DFT results

1. the reaction SiH2Cl2* → SiHCl2* + H* on Si-terminated tetragonal WSi2(112): rev-vdW-DF2 dTS(Si-H), breaking bond 1.57 Å, imaginary frequency of the transition state (magnitude, rigid slab) 99 cm⁻¹, net QTAIM charge on the adsorbate in the transition state -0.22 e, E_ZPE(TS) − E_ZPE(IS) -0.09 eV